Computed values

CaCuN(102) in P4_2/mmc, tetragonal by DFT (r2SCAN) => surface energy σ 1.4 J/m²
Pt3P2(011) in Ibam, orthorhombic by DFT (r2SCAN) (remark: perhaps lowered by a distortion) => surface energy σ 1.2 J/m²
Ir2AlB2(103) in I4/mmm, tetragonal by DFT (PBE) => surface energy σ 1.4 J/m²
Y2NiIr(331) in Fm-3m, cubic, no spin by DFT (r2SCAN) => surface energy σ 1.4 J/m²
HoIrGa(101) in Pnma, orthorhombic by DFT (r2SCAN) => surface energy σ 1.5 J/m²
PaPO in P4/nmm, (001) surface by DFT (r2SCAN) => surface energy σ 0.8 J/m²
RbRu2P2(001) in I4/mmm, tetragonal, another cut by DFT (PBE) => surface energy σ 0.5 J/m²
CaLa2Ir3Sn3(010) in Amm2, orthorhombic by DFT (PBE) => surface energy σ 1.0 J/m²
CuPtSbS2(010) in Cmc2_1, orthorhombic by DFT (r2SCAN) => surface energy σ 0.5 J/m²
Na3ScF6 in Fm-3m, (111) surface by DFT (r2SCAN) => surface energy σ 0.0 J/m²
Li3Sc4Po8(0001) in P-3m1, trigonal by r2SCAN+rVV10 => surface energy σ 0.2 J/m²
CsLi2Pt3(0001) in P6/mmm, hexagonal by DFT (PBE) => surface energy σ 0.5 J/m²
hexagonal close-packed Ti(10-12) by DFT (r2SCAN) => surface energy σ 2.2 J/m² [measured: Ti (P63/mmc): mean surface energy = 1.7 J/m²]
BaRu2B2 in Fddd, (110) surface by DFT (r2SCAN) => surface energy σ 1.3 J/m²
BaAu in Pnma, (101) surface by DFT (PBE) => surface energy σ 0.4 J/m²
BaGaGe(10-13) in P6_3/mmc, hexagonal by r2SCAN+rVV10 => surface energy σ 0.8 J/m²
LaScSi(001) in P4/nmm, tetragonal by DFT (PBE) => surface energy σ 0.6 J/m²
HfMoTc2 in Fm-3m, (110) surface by r2SCAN+rVV10 => surface energy σ 3.1 J/m²
LaCu2(10-12) in P6/mmm, hexagonal by DFT (r2SCAN) => surface energy σ 1.1 J/m²
CsCl-type TiBe(110) by DFT (r2SCAN) => surface energy σ 2.7 J/m²
La2Fe(110) in P4_2/mnm, tetragonal, no spin by DFT (PBE) => surface energy σ 0.6 J/m²
YOs2RhB2(021) in Cmmm, orthorhombic by DFT (r2SCAN) => surface energy σ 2.4 J/m²
A15 Mo3Al(111) in Pm-3n, cubic by DFT (r2SCAN) => surface energy σ 3.3 J/m²
Ni5CuSi2(111) in P4/mmm, tetragonal, no spin by DFT (PBE) => surface energy σ 1.9 J/m²
hcp Al in P63/mmc, (10-11) surface by DFT (r2SCAN) => surface energy σ 0.9 J/m² [measured: Al (fcc, Fm-3m): mean surface energy = 1.1 J/m²]
ZrAu2Zn(110) in Fm-3m, cubic by DFT (r2SCAN) => surface energy σ 1.4 J/m²
NaThPb4(001) in P4/mmm, tetragonal, another cut by r2SCAN+rVV10 => surface energy σ 0.6 J/m²
MgCd2I6(10-11) in P-31m, trigonal by r2SCAN+rVV10 => surface energy σ 0.2 J/m²
BaCa3Au4 in P4/mmm, (110) surface by DFT (PBE) => surface energy σ 0.5 J/m²
LiRuGa2 in Fm-3m, (111) surface, another cut by r2SCAN+rVV10 => surface energy σ 1.2 J/m²
SrRh2B2(101) in Fddd, orthorhombic by DFT (r2SCAN) => surface energy σ 1.4 J/m²
YbNi2B2C(112) in I4/mmm, tetragonal, no spin by DFT (r2SCAN) => surface energy σ 1.7 J/m²